First-principles data

According to B2GP-PLYP-D3(BJ)//ωB97X-D3(BJ), the gas-phase electron-impact dissociative ionization SnF₃(OH) + e⁻ → F⁺ + SnF₂(OH) + 2e⁻ (remark: not checked against measurements) has a thermodynamic energy threshold E_thr at 0 K of 21.95 eV. According to HSE06 at r²SCAN's lattice, B on a lattice site paired with Mn at an interstitial site (B_{Si}–Mnᵢ) in diamond cubic elemental silicon in Fd3̄m (charge +1, C3v symmetry, local vibrational mode: the only one) has a harmonic wavenumber for a supercell of 64 lattice sites with single-k-point sampling of 680 cm-1. At the r2SCAN level, Sc on Si's site in alpha-quartz SiO2 in P3221 (net spin 1 μB at charge 0 and 0 μB at charge -1) (remark: from an extrapolated curve; such barriers missed their lab check, and real ones can be far lower) shows a classical barrier for hole capture at charge state -1 (configuration-coordinate diagram) of 0.06 eV. According to LAK, Pt₂Ga₃ intermetallic in P3̄m1 (r2SCAN-relaxed structure) has an a-axis ρ₀λ figure of merit in the constant-mean-free-path approximation of 14.2 ×10⁻¹⁶ Ω m², a ρλ along the c axis at constant λ of 28.1 ×10⁻¹⁶ Ω m² and a ρλ product (constant mean free path, from the direction-averaged conductivity) of 17.0 ×10⁻¹⁶ Ω m². According to optB88-vdW on rev-vdW-DF2 geometries, an ordered monolayer of the alkyne C8H6 (R-C≡CH → RCC* + ½ H2, R = phenyl) on adsorbate-free Mo(110) surface (remark: this kind of calculation missed its lab check) has a surface coverage that minimizes the energy per molecule (out of 3.58, 4.09 and 4.77) of 3.58 molecules/nm². At the r²SCAN+rVV10 on rescaled PBEsol geometries level, a large 1-ML-high island on the (110)-oriented surface of nickel monoaluminide in Pm3̄m (non-reconstructed, 0 K Wulff shape, step directions considered: [11̄0], [11̄1] and [001]) (remark: this method missed its lab check) shows an island aspect ratio (maximum width/minimum width) of 1.47, a relative contribution of step edges parallel to [11̄0] to the island perimeter of 41 %, a relative contribution of step edges parallel to [11̄1] to the island perimeter of 7 % and a relative contribution of step edges parallel to [001] to the island perimeter of 51 %. At the r²SCAN+rVV10 on rescaled PBEsol geometries level, a (750)-oriented elemental tantalum surface in Im3̄m (unreconstructed (110) vicinal) (remark: not checked against measurements) shows an E_surf of 2.93 J m⁻². In the lab, Ta (Im-3m) shows a mean surface energy of 2.5 J/m² (at the melting point). At the r2SCAN level, a Ga atom (neighbours O at 1.84, 1.86 and 1.88 Å; H at 1.72 and 1.91 Å; nearest metal In at 3.02 Å; 1.72 Å from the defect) at an O vacancy holding two H (charge 0; as two H on metals; the missing O was bonded to 2 In and 2 Ga; nearest metals Ga at 1.7 Å, Ga at 2.2 Å, In at 2.4 Å, In at 2.4 Å and Zn at 3.6 Å) in amorphous In-Ga-Zn oxide (In:Ga:Zn = 4:2:3) (remark: such values missed their lab check; a learned potential made the glass) shows a ⁷¹Ga quadrupolar coupling constant C_Q of 23.4 MHz and a quadrupole asymmetry parameter η of 0.52. According to binary-encounter-Bethe (BEB) theory on Hartree-Fock orbitals with an ωB97M-V threshold, gaseous InFCl (name: chlorofluoroindium) (remark: not checked against measurements) has a total ionisation cross section σ_ion for 70 eV electrons of 7.57 Å², a total ionisation cross section σ_ion for 100 eV electrons of 7.60 Å², a total ionisation cross section σ_ion for 200 eV electrons of 6.43 Å², a total ionisation cross section σ_ion for 500 eV electrons of 4.05 Å² and a total ionisation cross section σ_ion for 1000 eV electrons of 2.54 Å². At the PBEsol level, S solute at the CSL-matched Cu(111)‖Ru(0001) interface (solute coverage 1 atom per 0.72 nm², 13:12 coincidence cell, 16.1° rotation, Ru strained -2.7% and -2.7%) (remark: not checked against measurements; an idealized interface, with no sites tried inside the Ru) shows a segregation energy at the preferred site with respect to the substitutional position in bulk Cu (negative = exothermic) of -0.59 eV. According to scalar-relativistic r²SCAN, an isolated pair of neutral Br and Re atoms (lowest electronic state found, classical scattering by the repulsive part of the potential, Re striking Br at rest, by laboratory energy) (remark: not checked against measurements) has a stopping cross section due to elastic nuclear collisions at 333 eV of 683 eV Å², a stopping cross section due to elastic nuclear collisions at 999 eV of 1330 eV Å², a stopping cross section due to elastic nuclear collisions at 3330 eV of 2490 eV Å² and a stopping cross section due to elastic nuclear collisions at 9991 eV of 4150 eV Å². According to HISS, a molecule of H₂ occupying an interstice in an amorphous oxide of Ga and Zn in the atomic ratio 1:2 (vs. gas-phase H₂, Fermi level set to the CB edge) (remark: a learned potential made the glass; not checked against measurements) has a site-to-site standard deviation of the formation energy E_f of undissociated H₂ beside voids (charge 0) of 0.07 eV. According to r²SCAN-D4//ωB97X-D3(BJ), the gas-phase dissociative electron attachment e⁻ + TeMe2 → TeMe⁻ + CH3 (remark: not checked against measurements) has a thermodynamic energy threshold E_thr at 0 K of 0.41 eV. At the r²SCAN-D4//ωB97X-D3(BJ) level, the gas-phase ion-pair formation e⁻ + GeH3Ph → GeH2Ph⁺ + H⁻ + e⁻ (remark: not checked against measurements) shows a thermodynamic energy threshold E_thr at 0 K of 9.56 eV. According to LAK on r²SCAN geometries, a Ga atom (neighbours O at 1.85, 1.96 and 1.99 Å; H at 1.55 Å; nearest metal Zn at 3.15 Å; 1.55 Å from the defect) at an O vacancy holding one H (charge +1; as H on metal; the missing O was bonded to 3 Ga; nearest metals Ga at 1.7 Å, Ga at 2.7 Å, Zn at 3.2 Å, Ga at 3.3 Å and Zn at 3.5 Å) in amorphous phase of In-Ga-Zn-O with 1:2:1 cation stoichiometry (remark: such values missed their lab check; a learned potential made the glass) has a ⁷¹Ga quadrupolar coupling constant C_Q of -29.7 MHz and a quadrupole asymmetry parameter η of 0.89. At the r2SCAN level, wurtzite Al₀.₆₇Sc₀.₃₃N doped with Ca on 12.5% of cation sites and charge-compensated by vacancies on 4.17% of the N sites (zero pressure, one Al₂₆Sc₁₆Ca₆N₄₆ SQS) (remark: the same calculation in r2SCAN+rVV10 missed its lab check; linear only in small strains) shows a k_t² of 28.1 %. According to RPBE, a N monomer on bare TiN(100) (remark: the same calculation in r2SCAN+rVV10 missed its lab check on barriers) has a ΔE_hop, easy direction of 0.661 eV. At the PBEsol level, diffusion of the Si self-interstitial along the Σ3 (111)[1-10] symmetric tilt grain boundary in fluorite NiSi2 (remark: not checked against measurements; the defect's lowest form includes an antisite, and might come apart) shows a minimum migration barrier over directions, relative to the bulk value of -0.19 eV and a migration barrier in the easiest direction minus the bulk's, plus the segregation energy of -3.85 eV. At the LAK on r²SCAN geometries level, a Zn atom (neighbours O at 1.95, 2.07, 2.09 and 2.11 Å; nearest metal Zn at 2.75 Å; 2.35 Å from the defect) at an O vacancy (charge +1; the missing O was bonded to 2 In, 1 Ga and 1 Zn; nearest metals In at 1.9 Å, Zn at 2.3 Å, In at 2.8 Å, Ga at 3.3 Å and Ga at 3.4 Å) in amorphous phase of InGaZnO₄ (270 K/ps quench) (remark: a learned potential made the glass; it may ionize in a larger cell; this form is never the stable one in HSE06) shows an integrated s spin density within the atom's PAW sphere of 0.008 electrons, a p component of the local spin magnetization in the PAW sphere of 0.007 electrons and a d contribution to the atomic spin moment inside the PAW sphere of 0.008 electrons. According to r2SCAN, an O atom (bonded to 3 In and 1 Ga; 3.21 Å from the defect) at interstitial H (charge -1; as H on metal; nearest metals In at 1.8 Å, In at 1.9 Å, Ga at 3.1 Å, Ga at 3.3 Å and In at 3.3 Å) in amorphous phase of In-Ga-Zn-O with 10:1:1 cation stoichiometry (remark: such values missed their lab check; a learned potential made the glass; usually not the lowest form at this charge; includes a lasting rearrangement of the glass; the sign means little, as η is near 1) has a ¹⁷O quadrupolar coupling constant C_Q of -2.43 MHz and a quadrupole asymmetry parameter η of 0.95. According to r²SCAN+rVV10, SiH3(NiPr2) adsorbed on fluorinated monoclinic HfO2(001), with 7.6 bridging F per nm² (coverage 0.95 per nm², intact) (remark: one of several forms of this termination; the surface is metastable, as it has a lower form) has a net Bader charge of the adsorbate of 0.10 e and an adsorbate-induced shift of the vacuum level of -0.74 eV. At the ωB97M-V//PBE0-D3(BJ) level, the gas-phase reaction Al(SH)3 → Al(SH)2 + SH (remark: not checked against measurements) shows a BDE at 298 K of 393.4 kJ/mol, a Gibbs energy change on reaction at 298 K and 1 bar of 348 kJ/mol, a Gibbs energy change on reaction at 500 K and 1 bar of 317 kJ/mol and a Gibbs energy change on reaction at 700 K and 1 bar of 286 kJ/mol. At the ωB97M-V/SMD//B3LYP-D4 level, acidic hydrolysis of [GeF₄-F]⁻ at the Ge-F bond by H₃O⁺(aq) (3 additional explicit H₂O, etchant at 1 mol L⁻¹, associative reaction path) (remark: this method missed its lab check) shows an in vacuo electronic energy contribution to the free energy of activation at 25 °C of -326.1 kJ/mol, a contribution of implicit solvation to the free energy of activation at 25 °C of 318.9 kJ/mol, a ZPE correction to the activation free energy at 25 °C of 6.4 kJ/mol, a thermal enthalpy part of the Gibbs energy barrier at 25 °C of -4.9 kJ/mol and a −TΔS contribution to ΔG‡ at 25 °C of 62.9 kJ/mol. At the ωB97X-D3(BJ) level, gaseous TaO(OMe)2⁻ (singlet, anion of: dimethoxooxotantalum) shows a ZPVE of 2.308 eV.